According to DFT (r2SCAN), strontium at the barium position (Sr_Ba) (9-fold site) in orthorhombic barium digermanide (1 in 16) has a substitution energy of 0.20 eV. According to r2SCAN+rVV10, strontium at the sodium position (Sr_Na) (site 1 of 2) in Na2MnSiO4 (sodium manganese orthosilicate) [Pc] (1 in 8) has a substitution energy of 0.11 eV. At the DFT-PBEsol level, Na substituting for Mg in MgAuBiTe3 [P21/m] (1 in 4) shows a substitution energy of -0.15 eV. At the PET-OMat-S (machine-learned potential) level, In substituting for Pd (site 3 of 3) in YPd6Cu6 [C2/m] (1 in 12) shows a substitution energy of -0.21 eV. At the DFT-PBEsol level, scandium at the ruthenium position (Sc_Ru) in CsCl-type ruthenium monosilicide [Pm-3m] (1 in 16) shows a substitution energy of 2.03 eV. At the hybrid DFT (HSE06) level, nitrogen at the oxygen position (N_O) in Sr3CaIrO6 [R-3c] (1 in 24) (remark: doubtful: it includes the strain energy of another functional's geometry) shows a substitution energy of 3.79 eV. According to DFT (r2SCAN), strontium at the barium position (Sr_Ba) (site 2 of 2) in Ba3Sc2BiO9 [P-3m1] (1 in 6) has a substitution energy of 0.26 eV. At the DFT (r2SCAN) level, copper at the silver position (Cu_Ag) in TaCo4Ag [F-43m] (1 in 4) (remark: doubtful: it includes the strain energy of another functional's geometry) shows a substitution energy of -0.39 eV. According to hybrid DFT (HSE06), strontium at the rubidium position (Sr_Rb) in Rb2K2CdP2 [R-3m] (1 in 8) has a substitution energy of -0.33 eV. According to PET-OMat-S (machine-learned potential), Ti substituting for Pd (site 1 of 2) in D022 TaPd3 [I4/mmm] (1 in 27) has a substitution energy of 0.73 eV. At the AM05 level, hafnium at the tin position (Hf_Sn) in Sr2SnO4 (distrontium stannate) [P42/ncm] (1 in 4) (remark: doubtful: it includes the strain energy of another functional's geometry) shows a substitution energy of -5.49 eV. At the vdW-DF3-opt2 level, V substituting for Ir in Nb3Ir [Pm-3n] (1 in 8) (remark: doubtful: it includes the strain energy of another functional's geometry) shows a substitution energy of 1.60 eV.